## YRuPO [P4/nmm]
r²SCAN results
shear modulus μ: 52.4 GPa
elastic modulus (E): 138 GPa
Poisson ratio: 0.31
density: 6.31 g/cm³
K: 117 GPa
universal anisotropic index: 2.2

## YHf2Pt2 [I4/mmm]
r²SCAN results
shear modulus μ: 44.7 GPa
elastic modulus (E): 121 GPa
Poisson ratio: 0.35
density: 12.5 g/cm³
K: 135 GPa
universal anisotropic index: 0.27

## C2Nb2Ti [C2/c]
r²SCAN results
shear modulus μ: 99.8 GPa
elastic modulus (E): 259 GPa
Poisson ratio: 0.30
density: 6.64 g/cm³
K: 210 GPa
universal anisotropic index: 0.82

## CHfNbSn [P-3m1]
r²SCAN results
shear modulus μ: 95.5 GPa
elastic modulus (E): 239 GPa
Poisson ratio: 0.25
density: 10.1 g/cm³
K: 159 GPa
universal anisotropic index: 0.09

## Ag2GaScSe4 [I-4]
r2SCAN+rVV10 results
shear modulus μ: 10.5 GPa
elastic modulus (E): 29.7 GPa
Poisson ratio: 0.41
density: 5.19 g/cm³
K: 57.5 GPa
universal anisotropic index: 0.65

## Nb4Cr2Si5 [Ibam]
r²SCAN results
shear modulus μ: 118 GPa
elastic modulus (E): 288 GPa
Poisson ratio: 0.22
density: 6.42 g/cm³
K: 172 GPa
universal anisotropic index: 0.08
experiment: density = 6.41 g/cm³ (Si5V6 type, X-ray density, X-ray diffraction)

## Pd2RhTi [P4/mmm]
r²SCAN results
shear modulus μ: 98.8 GPa
elastic modulus (E): 257 GPa
Poisson ratio: 0.30
density: 10.4 g/cm³
K: 215 GPa
universal anisotropic index: 0.41

## AlC2HfTa2 [P6_3/mmc]
r²SCAN results
shear modulus μ: 155 GPa
elastic modulus (E): 375 GPa
Poisson ratio: 0.21
density: 11.9 g/cm³
K: 216 GPa
universal anisotropic index: 0.07